DFT results

Crystal & System & Method & Distance between Rh and its nearest neighbor As in the +2 charge state [Å] & Δr(Rh) from the lattice site, q = +2 [Å] & Distance between Rh and its nearest neighbor As in the +1 charge state [Å] & Δr(Rh) from the lattice site, q = +1 [Å] & Distance between Rh and its nearest neighbor As in the -2 charge state [Å] & Δr(Rh) from the lattice site, q = -2 [Å] \\
\hline
luzonite-type Ga0.75Al0.25As & rhodium substituting for aluminum, alloy with an ordered atomic arrangement & DFT-r2SCAN & 2.38 & 0.02 & 2.39 & 0.09 & 2.39 & 0.20 \\